Computed values

According to DFT (LDA), a bilayer of H-WSTe (S-W-Te from the bottom) on MoSe2 sliding from AbA BaB to AbA CbC stacking (sites lettered from the bottom, anions in capitals, strained to a common lattice) (remark: not checked against measurements) has a peak interlayer shear stress (out of AbA BaB stacking) of 607 MPa.
According to r²SCAN+rVV10, a parallel H-MoTe2 homobilayer along the lateral displacement pathway from AbA BcB to AbA CaC (ε_biaxial = -2%, registry given bottom first, anions in caps) (remark: not checked against measurements) has a peak interlayer shear stress of 400 MPa, a 2D elastic constant C11 of one layer of 105.5 N/m and a 2D elastic constant C12 of one layer of 22.3 N/m.
According to DFT (LDA), a bilayer of WSSe (Se-W-S from the bottom) on MoSSe (S-Mo-Se from the bottom) sliding from AbA BaB to AbA CbC stacking (sites lettered from the bottom, anions in capitals, strained to a common lattice) (remark: not checked against measurements) has a peak interlayer shear stress (out of AbA BaB stacking) of 914 MPa.
According to r²SCAN+rVV10, AP-stacked bilayer HfS2 along the sliding path from AbC AcB to AbC BaC (ε_biaxial = +4%, registry given bottom first, anions in caps) (remark: not checked against measurements) has a peak interlayer shear stress of 246 MPa, a 2D elastic constant C11 of one layer of 71.2 N/m and a 2D elastic constant C12 of one layer of 7.5 N/m.
According to r²SCAN+rVV10, R-type 2L-WS2 in a sliding-induced stacking transition from AbA BcB to AbA CaC (ε_biaxial = -1%, registry given bottom first, anions in caps) (remark: not checked against measurements) has a peak interlayer shear stress of 431 MPa, a 2D elastic constant C11 of one layer of 171.0 N/m and a 2D elastic constant C12 of one layer of 37.5 N/m.